Relaxed structures from a DFT study of the reaction O-H* + GaBr3 → O-GaBr2* + HBr (first ligand exchange) on hydroxylated β-Ga2O3(010), with 5.8 terminal OH and 5.8 bridging OH per nm²

They can include metastable forms and reference structures, such as a clean host or a free molecule. Learned potentials proposed many of the starting structures, and made any amorphous part.

A slab (Br3Ga49H32O88), relaxed in r2SCAN+rVV10 with the first 64 atoms held:
172
Lattice="11.595 0 0 -2.9132 11.8541 0 0 0 27.5" pbc="T T F"
H 0.086 2.013 6
H 5.876 2.017 6.003
H 3.481 5.823 6.08
H 9.279 5.826 6.08
H 0.776 6.104 6.14
H 6.575 6.106 6.142
H 3.143 9.469 6.338
H 8.938 9.467 6.337
O 2.661 6.245 6.365
O 8.458 6.245 6.366
O -0.102 5.953 6.536
O 5.697 5.956 6.537
O 2.764 10.25 6.752
O 8.56 10.249 6.751
O -0.211 1.915 6.909
O 5.583 1.913 6.912
H -0.789 7.461 7.334
H 5.008 7.463 7.335
H 4.661 0.448 7.402
H 10.461 0.448 7.402
H -1.98 11.414 7.382
H 3.818 11.414 7.382
H 4.384 3.201 7.571
H 10.173 3.206 7.567
Ga 0.117 4.928 8.009
Ga 5.914 4.929 8.009
Ga 2.827 6.977 7.999
Ga 8.624 6.977 8
O 1.466 0.061 8.066
O 7.263 0.061 8.067
O -1.32 7.886 8.054
O 4.477 7.888 8.054
O 1.3 11.826 8.139
O 7.098 11.827 8.137
O 1.547 3.789 8.156
O 7.344 3.789 8.156
O 4.306 3.982 8.152
O 10.102 3.982 8.155
O 1.374 8.075 8.207
O 7.172 8.075 8.207
Ga 1.709 9.922 8.244
Ga 7.506 9.922 8.243
Ga 1.116 1.959 8.26
Ga 6.912 1.959 8.261
Ga 2.921 4.041 9.534
Ga 8.717 4.042 9.535
Ga 4.236 1.048 9.645
Ga 10.034 1.049 9.644
O 2.686 2.036 9.598
O 8.483 2.036 9.598
O 0.06 5.902 9.586
O 5.857 5.903 9.587
O 2.857 5.961 9.554
O 8.654 5.961 9.555
Ga -0.029 7.827 9.558
Ga 5.768 7.827 9.558
O 0.17 9.835 9.603
O 5.967 9.835 9.604
Ga -1.381 10.825 9.586
Ga 4.416 10.825 9.586
O 2.834 9.941 9.747
O 8.632 9.941 9.747
O 0.026 1.931 9.768
O 5.823 1.93 9.769
O 4.151 3.979 11.044
O 9.946 3.984 11.049
O -1.291 7.879 11.041
O 4.504 7.885 11.044
O 1.542 3.845 11.131
O 7.337 3.853 11.132
Ga -0.035 4.839 11.07
Ga 5.76 4.842 11.073
Ga 2.899 7.005 11.067
Ga 8.694 7.006 11.071
O 1.332 8.013 11.141
O 7.126 8.017 11.14
O 4.28 0.044 11.189
O 10.069 0.051 11.191
Ga 1.329 1.865 11.218
Ga 7.125 1.872 11.221
Ga 1.552 9.99 11.217
Ga 7.346 9.996 11.211
O -1.399 11.81 11.156
O 4.394 11.815 11.156
Ga 2.982 4.033 12.556
Ga 8.777 4.051 12.563
O 0.061 5.902 12.572
O 5.842 5.912 12.572
O 2.824 5.957 12.581
O 8.611 5.968 12.591
Ga -0.124 7.815 12.565
Ga 5.669 7.827 12.571
O 5.889 9.802 12.648
Ga 4.357 1.056 12.737
Ga 10.143 1.072 12.735
O 0.17 1.918 12.737
O 5.965 1.929 12.739
O 2.779 2.049 12.655
O 8.568 2.071 12.656
O 0.097 9.793 12.651
O 8.505 9.942 12.742
Ga -1.473 10.807 12.711
Ga 4.32 10.814 12.71
O 2.713 9.93 12.756
O 4.291 4.007 13.989
O 10.08 4.021 14
O -1.403 7.846 14.02
Ga 0.085 4.882 14.089
Ga 5.867 4.913 14.098
Ga 2.816 6.949 14.118
Ga 8.607 6.961 14.138
O 4.399 7.841 14.055
Ga 1.405 1.884 14.25
O 1.637 3.891 14.153
O 7.419 3.929 14.177
O 1.268 7.945 14.181
O 7.049 7.947 14.166
Ga 1.448 9.949 14.243
Ga 7.25 9.979 14.229
O 4.353 11.842 14.245
O 4.279 0.018 14.258
O 10.058 0.047 14.26
Ga 7.202 1.912 14.257
O -1.428 11.819 14.259
Ga 3.216 3.954 15.504
Ga 9.008 4.004 15.524
Ga -0.301 7.843 15.541
Ga 5.573 7.867 15.545
O 0.014 1.985 15.621
O 5.806 1.972 15.632
O 2.779 2.141 15.63
O 8.582 2.178 15.616
O 2.8 5.833 15.636
O 0.091 5.944 15.607
O 5.817 5.974 15.637
O 0.05 9.689 15.584
O 5.83 9.716 15.562
O 8.628 5.895 15.675
O 8.547 9.883 15.719
Ga 4.212 1.012 15.826
Ga 10.003 1.036 15.838
O 2.76 9.909 15.815
Ga -1.402 10.794 15.809
Ga 4.414 10.856 15.807
H 5.768 2.732 16.241
H 0.019 2.721 16.256
H 5.382 5.403 16.332
H -0.371 5.455 16.332
H 3.232 6.315 16.368
H 9.14 6.401 16.371
H 8.021 10.266 16.461
H 2.216 10.409 16.495
H 3.47 8.536 16.698
O 4.553 4.045 16.831
O 10.309 4.06 16.886
O 4.112 7.818 16.919
O -1.353 7.511 17.025
O 1.548 11.796 17.261
O 7.387 11.851 17.28
O -1.215 11.539 17.429
O 4.653 11.715 17.356
H -1.683 8.277 17.503
H 0.866 0.063 17.743
H 4.29 4.227 17.744
H 0.687 11.634 17.685
H 6.535 11.692 17.723
H 6.732 0.12 17.766
H 9.996 4.152 17.79
Br 6.968 7.795 18.183
Ga 4.685 7.785 18.748
Br 3.981 5.753 19.615
Br 3.795 9.552 19.866

A slab (Br3Ga49H32O88), relaxed in r2SCAN+rVV10 with the first 64 atoms held:
172
Lattice="11.595 0 0 -2.9132 11.8541 0 0 0 27.5" pbc="T T F"
H 0.086 2.013 6
H 5.876 2.017 6.003
H 3.481 5.823 6.08
H 9.279 5.826 6.08
H 0.776 6.104 6.14
H 6.575 6.106 6.142
H 3.143 9.469 6.338
H 8.938 9.467 6.337
O 2.661 6.245 6.365
O 8.458 6.245 6.366
O -0.102 5.953 6.536
O 5.697 5.956 6.537
O 2.764 10.25 6.752
O 8.56 10.249 6.751
O -0.211 1.915 6.909
O 5.583 1.913 6.912
H -0.789 7.461 7.334
H 5.008 7.463 7.335
H 4.661 0.448 7.402
H 10.461 0.448 7.402
H -1.98 11.414 7.382
H 3.818 11.414 7.382
H 4.384 3.201 7.571
H 10.173 3.206 7.567
Ga 0.117 4.928 8.009
Ga 5.914 4.929 8.009
Ga 2.827 6.977 7.999
Ga 8.624 6.977 8
O 1.466 0.061 8.066
O 7.263 0.061 8.067
O -1.32 7.886 8.054
O 4.477 7.888 8.054
O 1.3 11.826 8.139
O 7.098 11.827 8.137
O 1.547 3.789 8.156
O 7.344 3.789 8.156
O 4.306 3.982 8.152
O 10.102 3.982 8.155
O 1.374 8.075 8.207
O 7.172 8.075 8.207
Ga 1.709 9.922 8.244
Ga 7.506 9.922 8.243
Ga 1.116 1.959 8.26
Ga 6.912 1.959 8.261
Ga 2.921 4.041 9.534
Ga 8.717 4.042 9.535
Ga 4.236 1.048 9.645
Ga 10.034 1.049 9.644
O 2.686 2.036 9.598
O 8.483 2.036 9.598
O 0.06 5.902 9.586
O 5.857 5.903 9.587
O 2.857 5.961 9.554
O 8.654 5.961 9.555
Ga -0.029 7.827 9.558
Ga 5.768 7.827 9.558
O 0.17 9.835 9.603
O 5.967 9.835 9.604
Ga -1.381 10.825 9.586
Ga 4.416 10.825 9.586
O 2.834 9.941 9.747
O 8.632 9.941 9.747
O 0.026 1.931 9.768
O 5.823 1.93 9.769
O -1.29 7.87 11.042
O 4.508 7.882 11.04
O 1.542 3.85 11.131
O 7.34 3.851 11.135
O 4.147 3.979 11.054
O 9.948 3.982 11.058
Ga -0.033 4.843 11.077
Ga 5.76 4.836 11.069
Ga 2.901 7.008 11.065
Ga 8.696 6.999 11.075
O 1.33 8.008 11.135
O 7.128 8.01 11.137
O 4.276 0.05 11.188
O 10.07 0.048 11.184
Ga 1.329 1.872 11.216
Ga 7.125 1.874 11.221
Ga 1.546 9.992 11.213
Ga 7.348 9.991 11.208
O -1.405 11.816 11.156
O 4.396 11.818 11.158
Ga 8.783 4.046 12.572
Ga 2.975 4.051 12.571
O 0.036 5.885 12.594
O 5.842 5.898 12.571
O 2.809 5.968 12.583
O 8.606 5.957 12.596
Ga -0.117 7.808 12.564
Ga 5.678 7.816 12.564
O 0.093 9.793 12.635
O 5.887 9.801 12.645
Ga 4.353 1.069 12.729
Ga 10.145 1.072 12.719
O 0.163 1.94 12.74
O 5.967 1.935 12.745
O 2.773 2.064 12.653
O 8.571 2.074 12.659
O 2.711 9.934 12.74
O 8.504 9.932 12.734
Ga -1.476 10.802 12.707
Ga 4.318 10.813 12.712
O 4.259 4.041 14.029
O -1.406 7.828 14.012
O 4.389 7.838 14.018
O 10.064 4.019 14.067
Ga 0.064 4.877 14.128
Ga 5.855 4.904 14.1
Ga 2.8 6.972 14.116
Ga 8.59 6.966 14.136
O 4.28 0.032 14.241
O 10.062 0.041 14.235
Ga 1.418 1.876 14.23
O 1.635 3.919 14.171
O 7.411 3.916 14.196
O 7.034 7.944 14.151
O 1.251 7.961 14.155
Ga 1.45 9.965 14.229
Ga 7.231 9.966 14.216
Ga 7.2 1.886 14.263
O -1.428 11.81 14.252
O 4.361 11.824 14.262
Ga 8.916 4.023 15.533
Ga -0.323 7.877 15.524
Ga 5.495 7.856 15.535
O 0.034 2.037 15.634
O 5.815 1.966 15.65
O 2.785 2.14 15.597
O 8.601 2.153 15.601
Ga 3.167 3.982 15.551
O 5.915 5.965 15.622
O 0.048 9.712 15.57
O 5.837 9.696 15.588
O 0.128 5.949 15.665
O 2.783 5.921 15.696
O 8.712 5.909 15.67
O 2.744 9.902 15.746
O 8.532 9.886 15.677
Ga 4.209 1.009 15.815
Ga 10.044 1.029 15.799
Ga -1.422 10.784 15.819
Ga 4.396 10.811 15.822
H 1.037 5.856 16.021
H 5.724 2.761 16.211
H 5.452 5.475 16.344
H 3.347 6.441 16.365
H 9.218 6.473 16.352
H 0.527 2.077 16.471
H 8.008 10.163 16.455
H 2.202 10.317 16.462
O 4.536 4.057 16.846
O -1.537 7.714 16.903
O 4.383 7.502 16.987
O 10.27 0.038 17.284
O 1.503 11.827 17.276
O 9.492 3.877 17.394
H 4.014 8.266 17.437
O 4.573 11.588 17.43
O -1.303 11.708 17.354
H 6.653 0.11 17.74
H 9.041 3.067 17.683
H 0.636 11.703 17.7
H 6.499 11.777 17.727
H 4.248 4.059 17.764
H -1.192 7.453 17.768
H -2.169 11.812 17.773
Br 1.339 3.861 18.103
Ga -0.883 4.158 18.851
Br -1.124 6.228 19.812
Br 10.085 2.376 20.155

A slab (Br3Ga49H32O88), relaxed in r2SCAN+rVV10 with the first 64 atoms held:
172
Lattice="11.595 0 0 -2.9132 11.8541 0 0 0 27.5" pbc="T T F"
H 0.086 2.013 6
H 5.876 2.017 6.003
H 3.481 5.823 6.08
H 9.279 5.826 6.08
H 0.776 6.104 6.14
H 6.575 6.106 6.142
H 3.143 9.469 6.338
H 8.938 9.467 6.337
O 2.661 6.245 6.365
O 8.458 6.245 6.366
O -0.102 5.953 6.536
O 5.697 5.956 6.537
O 2.764 10.25 6.752
O 8.56 10.249 6.751
O -0.211 1.915 6.909
O 5.583 1.913 6.912
H -0.789 7.461 7.334
H 5.008 7.463 7.335
H 4.661 0.448 7.402
H 10.461 0.448 7.402
H -1.98 11.414 7.382
H 3.818 11.414 7.382
H 4.384 3.201 7.571
H 10.173 3.206 7.567
Ga 0.117 4.928 8.009
Ga 5.914 4.929 8.009
Ga 2.827 6.977 7.999
Ga 8.624 6.977 8
O 1.466 0.061 8.066
O 7.263 0.061 8.067
O -1.32 7.886 8.054
O 4.477 7.888 8.054
O 1.3 11.826 8.139
O 7.098 11.827 8.137
O 1.547 3.789 8.156
O 7.344 3.789 8.156
O 4.306 3.982 8.152
O 10.102 3.982 8.155
O 1.374 8.075 8.207
O 7.172 8.075 8.207
Ga 1.709 9.922 8.244
Ga 7.506 9.922 8.243
Ga 1.116 1.959 8.26
Ga 6.912 1.959 8.261
Ga 2.921 4.041 9.534
Ga 8.717 4.042 9.535
Ga 4.236 1.048 9.645
Ga 10.034 1.049 9.644
O 2.686 2.036 9.598
O 8.483 2.036 9.598
O 0.06 5.902 9.586
O 5.857 5.903 9.587
O 2.857 5.961 9.554
O 8.654 5.961 9.555
Ga -0.029 7.827 9.558
Ga 5.768 7.827 9.558
O 0.17 9.835 9.603
O 5.967 9.835 9.604
Ga -1.381 10.825 9.586
Ga 4.416 10.825 9.586
O 2.834 9.941 9.747
O 8.632 9.941 9.747
O 0.026 1.931 9.768
O 5.823 1.93 9.769
O 4.15 3.982 11.05
O 9.95 3.974 11.044
O -1.29 7.883 11.037
O 4.505 7.883 11.041
O 1.54 3.845 11.14
O 7.34 3.845 11.129
Ga -0.036 4.838 11.073
Ga 5.764 4.84 11.071
Ga 2.9 7.001 11.074
Ga 8.696 7.011 11.062
O 1.332 8.013 11.133
O 7.128 8.019 11.142
O 4.274 0.05 11.19
O 10.072 0.052 11.196
Ga 1.324 1.868 11.225
Ga 7.129 1.87 11.214
Ga 1.546 9.994 11.208
Ga 7.346 9.996 11.216
O -1.402 11.814 11.159
O 4.398 11.816 11.151
Ga 2.984 4.047 12.566
Ga 8.788 4.037 12.559
O 0.054 5.898 12.575
O 5.844 5.908 12.571
O 2.818 5.962 12.596
O 8.61 5.954 12.566
Ga -0.114 7.814 12.556
Ga 5.668 7.825 12.569
O 0.091 9.801 12.645
Ga 4.352 1.066 12.735
O 5.97 1.923 12.734
O 2.775 2.066 12.663
O 8.581 2.05 12.657
O 5.891 9.803 12.656
O 2.71 9.938 12.735
O 8.495 9.962 12.748
Ga -1.478 10.812 12.718
Ga 4.321 10.81 12.699
Ga 10.153 1.049 12.753
O 0.172 1.913 12.759
O 4.281 4.011 14.007
O 10.093 4.024 13.999
O -1.42 7.834 13.995
O 4.386 7.851 14.028
O 7.434 3.917 14.143
Ga 0.081 4.917 14.116
Ga 5.873 4.888 14.087
Ga 8.592 6.944 14.102
Ga 2.802 6.96 14.142
O 1.242 7.937 14.14
Ga 7.21 1.902 14.24
O 1.626 3.913 14.199
O 7.051 7.946 14.174
Ga 1.451 9.956 14.22
O 4.373 11.825 14.25
O 4.277 0.034 14.254
O 10.084 0.032 14.311
Ga 1.428 1.899 14.261
Ga 7.257 9.954 14.26
O -1.427 11.834 14.264
Ga 3.213 3.993 15.536
Ga 9.001 4.002 15.515
Ga 5.5 7.839 15.543
Ga -0.323 7.873 15.503
O 5.835 1.985 15.624
O 2.8 2.155 15.636
O 8.58 2.177 15.592
O 5.888 5.942 15.608
O 8.613 5.885 15.643
O 0.074 5.996 15.645
O 0.078 9.693 15.581
O 5.86 9.688 15.595
O 0.063 1.931 15.698
O 2.848 5.894 15.683
O 2.748 9.861 15.715
O 8.627 9.914 15.665
Ga 4.238 1.026 15.829
Ga 10.02 1.075 15.826
Ga -1.349 10.835 15.821
Ga 4.385 10.757 15.759
H 5.822 2.731 16.249
H 0.051 2.697 16.303
H -0.402 5.466 16.345
H 5.441 5.455 16.343
H 8.682 9.137 16.252
H 3.364 6.399 16.375
H 9.083 6.392 16.354
H 2.233 10.307 16.435
O 10.342 4.11 16.821
O 4.527 4.049 16.882
O -1.636 7.789 16.86
O 4.454 7.521 17.033
O 1.652 11.832 17.262
O 4.564 11.449 17.42
O -1.042 11.544 17.433
O 9.868 0.361 17.522
H 4.178 8.289 17.54
H 8.894 0.02 17.579
H 6.715 0.108 17.724
H 1.349 0.459 17.696
H 10.038 3.975 17.729
H 0.782 11.643 17.667
H 4.236 4.027 17.798
H -1.368 7.987 17.762
Br 0.571 2.307 19.119
Ga 10.089 1.251 19.2
Br 8.38 2.859 19.232
Br 6.955 11.474 20.772

A slab (Br3Ga49H32O88), relaxed in r2SCAN+rVV10 with the first 64 atoms held:
172
Lattice="11.595 0 0 -2.9132 11.8541 0 0 0 27.5" pbc="T T F"
H 0.086 2.013 6
H 5.876 2.017 6.003
H 3.481 5.823 6.08
H 9.279 5.826 6.08
H 0.776 6.104 6.14
H 6.575 6.106 6.142
H 3.143 9.469 6.338
H 8.938 9.467 6.337
O 2.661 6.245 6.366
O 8.458 6.245 6.366
O -0.102 5.953 6.536
O 5.697 5.956 6.538
O 2.764 10.25 6.752
O 8.56 10.249 6.75
O -0.211 1.915 6.909
O 5.583 1.913 6.912
H -0.789 7.461 7.334
H 5.008 7.463 7.335
H 4.661 0.448 7.402
H 10.461 0.448 7.402
H -1.98 11.414 7.382
H 3.818 11.414 7.382
H 4.384 3.201 7.571
H 10.173 3.206 7.567
Ga 0.117 4.928 8.009
Ga 5.914 4.929 8.009
Ga 2.827 6.977 7.999
Ga 8.624 6.977 8
O 1.466 0.061 8.066
O 7.262 0.062 8.067
O -1.32 7.886 8.054
O 4.476 7.888 8.054
O 1.3 11.826 8.138
O 7.098 11.827 8.137
O 1.547 3.789 8.156
O 7.344 3.789 8.156
O 4.306 3.982 8.152
O 10.102 3.982 8.155
O 1.374 8.075 8.206
O 7.172 8.075 8.206
Ga 1.709 9.922 8.244
Ga 7.506 9.922 8.244
Ga 1.116 1.959 8.26
Ga 6.912 1.959 8.261
Ga 2.921 4.041 9.534
Ga 8.717 4.042 9.535
Ga 4.236 1.048 9.644
Ga 10.034 1.049 9.644
O 2.686 2.036 9.598
O 8.483 2.036 9.598
O 0.06 5.902 9.586
O 5.857 5.903 9.587
O 2.857 5.961 9.554
O 8.654 5.961 9.554
Ga -0.03 7.827 9.558
Ga 5.768 7.827 9.558
O 0.17 9.834 9.603
O 5.967 9.835 9.604
Ga -1.381 10.825 9.586
Ga 4.416 10.825 9.586
O 2.834 9.941 9.747
O 8.632 9.941 9.747
O 0.026 1.931 9.768
O 5.823 1.93 9.769
O 4.151 3.979 11.044
O 9.947 3.984 11.049
O -1.292 7.879 11.041
O 4.504 7.885 11.044
O 1.542 3.845 11.131
O 7.338 3.853 11.132
Ga -0.034 4.839 11.07
Ga 5.761 4.842 11.073
Ga 2.899 7.005 11.067
Ga 8.693 7.006 11.071
O 1.332 8.014 11.141
O 7.126 8.016 11.14
O 4.28 0.044 11.189
O 10.069 0.051 11.19
Ga 1.329 1.865 11.219
Ga 7.125 1.872 11.221
Ga 1.553 9.99 11.216
Ga 7.346 9.995 11.211
O -1.399 11.81 11.157
O 4.394 11.815 11.156
Ga 2.982 4.033 12.556
Ga 8.777 4.051 12.562
O 0.061 5.903 12.572
O 5.843 5.911 12.573
O 2.824 5.956 12.581
O 8.611 5.968 12.592
Ga -0.124 7.816 12.565
Ga 5.668 7.825 12.572
O 5.89 9.8 12.647
Ga 4.357 1.058 12.736
Ga 10.142 1.072 12.734
O 0.169 1.918 12.736
O 5.965 1.93 12.739
O 2.779 2.05 12.655
O 8.568 2.072 12.657
O 0.096 9.794 12.65
O 8.506 9.941 12.742
Ga -1.473 10.808 12.711
Ga 4.321 10.814 12.71
O 2.713 9.93 12.755
O 4.291 4.008 13.99
O 10.082 4.02 13.999
O -1.404 7.845 14.02
Ga 0.085 4.885 14.09
Ga 5.867 4.914 14.101
Ga 2.816 6.949 14.118
Ga 8.608 6.959 14.141
O 4.4 7.838 14.057
O 1.635 3.891 14.155
O 7.42 3.929 14.178
O 1.269 7.946 14.18
O 7.051 7.945 14.169
Ga 1.447 9.949 14.241
Ga 7.249 9.977 14.227
O 4.352 11.843 14.245
O 4.279 0.018 14.257
O 10.055 0.044 14.256
Ga 1.401 1.885 14.253
Ga 7.201 1.913 14.257
O -1.43 11.82 14.26
Ga 3.214 3.953 15.505
Ga 9.008 4 15.521
Ga -0.301 7.847 15.541
Ga 5.574 7.868 15.549
O 0.014 1.98 15.628
O 5.806 1.973 15.631
O 2.78 2.14 15.629
O 8.582 2.175 15.618
O 2.799 5.832 15.635
O 0.091 5.949 15.606
O 5.818 5.973 15.641
O 0.05 9.69 15.582
O 5.826 9.718 15.556
O 8.633 5.89 15.677
O 8.545 9.886 15.719
Ga 4.212 1.011 15.825
Ga 10.004 1.03 15.834
O 2.758 9.911 15.814
Ga -1.403 10.794 15.81
Ga 4.413 10.857 15.806
H -0.03 2.749 16.225
H 5.77 2.732 16.242
H 5.38 5.402 16.335
H -0.362 5.464 16.338
H 3.229 6.316 16.366
H 9.143 6.396 16.374
H 8.019 10.272 16.46
H 2.214 10.411 16.494
H 3.458 8.54 16.682
O 4.55 4.045 16.833
O 10.331 4.048 16.868
O 4.098 7.821 16.912
O -1.355 7.514 17.023
O 1.549 11.796 17.26
O 7.38 11.843 17.277
O -1.212 11.531 17.433
O 4.649 11.71 17.359
H -1.684 8.279 17.502
H 0.874 0.064 17.746
H 4.287 4.23 17.746
H 0.687 11.632 17.682
H 6.526 11.683 17.716
H 6.727 0.106 17.772
H 10.04 4.025 17.783
Br 6.947 7.855 18.166
Ga 4.664 7.806 18.74
Br 4.005 5.763 19.617
Br 3.746 9.559 19.856

A slab (Br2Ga49H31O88), relaxed in r2SCAN+rVV10 with the first 64 atoms held:
170
Lattice="11.595 0 0 -2.9132 11.8541 0 0 0 27.5" pbc="T T F"
H 0.086 2.013 6
H 5.876 2.017 6.003
H 3.481 5.823 6.08
H 9.279 5.826 6.08
H 0.776 6.104 6.14
H 6.575 6.106 6.142
H 3.143 9.469 6.338
H 8.938 9.467 6.337
O 2.661 6.245 6.365
O 8.458 6.245 6.366
O -0.102 5.953 6.536
O 5.697 5.956 6.537
O 2.764 10.25 6.752
O 8.56 10.249 6.751
O -0.211 1.915 6.909
O 5.583 1.913 6.912
H -0.789 7.461 7.334
H 5.008 7.463 7.335
H 4.661 0.448 7.402
H 10.461 0.448 7.402
H -1.98 11.414 7.382
H 3.818 11.414 7.382
H 4.384 3.201 7.571
H 10.173 3.206 7.567
Ga 0.117 4.928 8.009
Ga 5.914 4.929 8.009
Ga 2.827 6.977 7.999
Ga 8.624 6.977 8
O 1.466 0.061 8.066
O 7.263 0.061 8.067
O -1.32 7.886 8.054
O 4.477 7.888 8.054
O 1.3 11.826 8.139
O 7.098 11.827 8.137
O 1.547 3.789 8.156
O 7.344 3.789 8.156
O 4.306 3.982 8.152
O 10.102 3.982 8.155
O 1.374 8.075 8.207
O 7.172 8.075 8.207
Ga 1.709 9.922 8.244
Ga 7.506 9.922 8.243
Ga 1.116 1.959 8.26
Ga 6.912 1.959 8.261
Ga 2.921 4.041 9.534
Ga 8.717 4.042 9.535
Ga 4.236 1.048 9.645
Ga 10.034 1.049 9.644
O 2.686 2.036 9.598
O 8.483 2.036 9.598
O 0.06 5.902 9.586
O 5.857 5.903 9.587
O 2.857 5.961 9.554
O 8.654 5.961 9.555
Ga -0.029 7.827 9.558
Ga 5.768 7.827 9.558
O 0.17 9.835 9.603
O 5.967 9.835 9.604
Ga -1.381 10.825 9.586
Ga 4.416 10.825 9.586
O 2.834 9.941 9.747
O 8.632 9.941 9.747
O 0.026 1.931 9.768
O 5.823 1.93 9.769
O 4.15 3.987 11.047
O -1.284 7.883 11.043
O 1.539 3.854 11.128
O 7.335 3.852 11.135
O 9.939 3.976 11.063
Ga -0.046 4.835 11.068
Ga 5.764 4.851 11.087
Ga 2.9 7.001 11.07
Ga 8.701 7.012 11.062
O 4.507 7.878 11.05
O 1.335 8.013 11.138
O 7.127 8.01 11.136
O 4.277 0.049 11.19
O 10.071 0.046 11.185
Ga 1.328 1.868 11.219
Ga 7.121 1.875 11.22
Ga 1.554 9.995 11.214
Ga 7.346 9.99 11.21
O -1.402 11.813 11.155
O 4.395 11.816 11.156
Ga 2.968 4.049 12.545
O 2.765 2.061 12.647
Ga 8.766 4.05 12.591
O 0.05 5.895 12.574
O 5.834 5.893 12.606
O 2.828 5.975 12.598
O 8.616 5.967 12.571
Ga -0.1 7.815 12.561
Ga 5.676 7.809 12.571
O 0.104 9.802 12.648
O 5.896 9.79 12.64
Ga 4.346 1.073 12.731
Ga 10.144 1.072 12.722
O 0.159 1.936 12.733
O 5.964 1.93 12.745
O 8.566 2.063 12.656
O 2.717 9.929 12.744
O 8.514 9.933 12.737
Ga -1.47 10.806 12.706
Ga 4.329 10.807 12.707
O 4.244 3.998 13.995
O -1.38 7.842 14.013
O 10.019 4.052 14.068
Ga 0.03 4.877 14.088
Ga 5.844 4.868 14.143
Ga 2.847 6.99 14.136
Ga 8.638 6.951 14.109
O 4.43 7.861 14.093
O 7.09 7.947 14.142
O 10.073 0.039 14.238
Ga 7.225 1.889 14.241
O 1.585 3.888 14.163
O 7.419 3.921 14.174
O 1.265 7.948 14.174
Ga 1.457 9.971 14.232
Ga 7.257 9.983 14.222
O 4.284 0.047 14.259
Ga 1.39 1.883 14.253
O -1.435 11.824 14.251
O 4.37 11.817 14.253
Ga 3.143 3.984 15.47
Ga 5.702 7.811 15.507
Ga -0.293 7.883 15.531
O 5.83 2.034 15.622
O 2.784 2.148 15.612
O 8.585 2.149 15.612
Ga 8.903 4.021 15.629
O 0.159 5.949 15.641
O 5.656 5.889 15.634
O 0.053 9.72 15.581
O 5.851 9.695 15.553
O 0.021 1.959 15.65
O 2.745 5.898 15.67
O 8.628 5.955 15.67
O 2.757 9.854 15.731
O 8.55 9.902 15.731
Ga 10.007 1.019 15.815
Ga 4.241 1.051 15.823
Ga -1.399 10.82 15.812
Ga 4.4 10.778 15.796
H 1.793 5.954 15.927
H -0.087 2.774 16.184
H -0.368 5.428 16.324
H 9.138 6.459 16.368
H 6.227 2.326 16.458
H 2.233 10.241 16.467
H 8.011 10.308 16.454
O 10.413 4.089 16.811
O -1.323 7.529 17.022
O 4.186 4.066 17.054
O 4.486 0.037 17.293
O 7.315 11.823 17.266
O 5.758 7.502 17.378
O -1.208 11.558 17.435
O 4.545 11.564 17.406
Ga 5.402 5.564 17.491
H -1.662 8.3 17.486
H 0.891 0.126 17.735
H 10.17 4.127 17.741
H 0.704 11.733 17.704
H 6.446 11.686 17.683
H 3.683 11.825 17.758
H 3.747 3.795 17.87
Br 7.317 4.146 17.946
H 5.484 8.114 18.068
Br 4.349 5.815 19.6
